crystal; space group; functional; result
SnHgLi2; Fm-3m, no. 225; PBEsol; "electron-phonon-coupling-weighted log-average phonon energy 6.1 meV; London penetration depth λL in the clean limit 35 nm; intrinsic coherence length ξ0 233 nm; spread of SC gap Δ(k) over the FS 38 %; twice the first moment of the Eliashberg function α²F(ω) 171 meV²"
epsilon-NiIn; P6/mmm; PBEsol; "electron-phonon-coupling-weighted log-average phonon energy 15.2 meV; twice the first moment of the Eliashberg function α²F(ω) 56 meV²"